## elementary step CCCHO* + * → CHCC* + O* on Ir(100)
rev-vdW-DF2 results
dTS(C-O), breaking bond: 2.09 Å
abs(ν_imag) at the TS, rigid slab: 342 cm^-1
net Bader charge on the adsorbate in the activated complex: -1.11 e
ZPVE correction to the forward barrier height: -0.06 eV